| Formula | Case | Theory | Remark | Result |
|---|---|---|---|---|
| cyclopentadiene dehydrogenation (CpH* → (Cp)* + H*) on Si-terminated CoSi2(111) | - | r2SCAN+rVV10//rev-vdW-DF2 | not checked against measurements | reaction energy for separately adsorbed reactants and products 0.03 eV |
| hydroxylated m-ZrO2(-111) with 4.5 × 10¹⁴ bridging OH/cm² | reaction O-[C4H12NSi]* + Hf(NMe2)4 → O-Hf(NMe2)3* + [C4H12NSi]NMe2* (Hf(NMe2)4 = tetrakis(dimethylamido)hafnium) at a full inhibitor layer of bis(dimethylamino)dimethylsilane (bound by SiMe2(NMe2)2 + H* → SiC4H12N* + C2H7N; 2.3 per nm²), less one molecule per cell,, 1.33 nm² of surface per supercell | HSE06-D3(BJ)//r2SCAN+rVV10 | not checked against measurements | reaction energy with the products still adsorbed, referenced to the separated reactants 0.34 eV |